Computed values

Task: estimate the HSE result for LiNbO3-type PbZnO₃.
Answer: total magnetic moment per atom 0.00 Bohr magnetons per atom